Calculated properties

r2SCAN meta-GGA run on Mn₅Ti₄V [P4/mmm, no. 123] finished: K_0 = 88 GPa
r2SCAN meta-GGA run on In₂MgNi₂ [P-3m1, no. 164] finished: Ni 3d orbital occupancy per atom = 9.0, mean energy of the filled nickel 3d states measured from the Fermi level = -1.52 eV, In 5s orbital occupancy per atom = 1.2, mean energy of the filled indium 5s states measured from the Fermi level = -5.97 eV, In 5p orbital occupancy per atom = 2.5, mean energy of the filled indium 5p states measured from the Fermi level = -3.09 eV
r2SCAN meta-GGA run on CrFe₁₁La [Imm2, no. 44] finished: Fe 3d orbital occupancy per atom = 6.7, mean energy of the filled iron 3d states measured from the Fermi level = -2.63 eV
r2SCAN meta-GGA run on Au₈Pd₄Sr [I4/mmm, no. 139] finished: mean interband ε″ (800–2500 nm) = 38
r2SCAN meta-GGA run on BaO₅SnSr₂ [Immm, no. 71] finished: band-gap shift per unit pressure = 58.4 meV/GPa, calculated hydrostatic deformation potential of the gap (dE_g/dlnV) = -6.36 eV, calculated volume deformation potential of the minimum direct band gap = -6.61 eV, inverse volume compressibility = 109 GPa
r2SCAN meta-GGA run on Fe₇Ge₆Sc₄ [Im-3m, no. 229] finished: ħω_p = 2.45 eV, root mean square (RMS) electron velocity on the Fermi surface = 2.38 ×10⁵ m/s, figure of merit ρ_0λ = 22.2 ×10⁻¹⁶ Ω m², spin polarization of the current = 31 %
r2SCAN+rVV10 run on C₁₇H₁₄Cl₂O₄ [P-1, no. 2] finished: conduction-band effective mass at 20° from the a axis = 2.8 m₀, m_e* at 15° from b = 9.5 m₀
r2SCAN meta-GGA run on AlCaIrZn [Cmc2₁, no. 36] finished: L* (CIELAB colour) = 79, CIELAB a* = -3, b* value = 3, C* = 4
r2SCAN meta-GGA run on Hf2ZnAs [P21/m] finished: principal component of the electric field gradient at the zinc site = -5.25 ×10²¹ V/m², zinc electric field gradient (EFG) asymmetry parameter = 0.46, magnitude of e²qQ/h at the Zn site = 15.5 MHz, Zn NQR frequency ν_NQR (highest line) = 4.47 MHz, principal component of the electric field gradient at the arsenic site = 4.58 ×10²¹ V/m², arsenic electric field gradient (EFG) asymmetry parameter = 0.52
r2SCAN meta-GGA run on BiS₂Ti [P2/c, no. 13] finished: elastic tensor component C11 = 163 GPa, elastic tensor component C12 = 34.6 GPa, elastic tensor component C13 = 45.7 GPa, elastic tensor component C22 = 130 GPa, elastic tensor component C23 = 40.3 GPa, elastic tensor component C33 = 120 GPa
r2SCAN+U run on hexagonal CsF₃Ni [P6₃/mmc, no. 194] finished: average electron effective mass = 31.00 m₀
r2SCAN meta-GGA run on Cu₃Ni₅Zn₃ [P1, no. 1] finished: spectral reflectance R(λ) at 450 nm = 54 %, spectral reflectance R(λ) at 550 nm = 58 %, spectral reflectance R(λ) at 633 nm = 61 %, spectral reflectance R(λ) at 650 nm = 62 %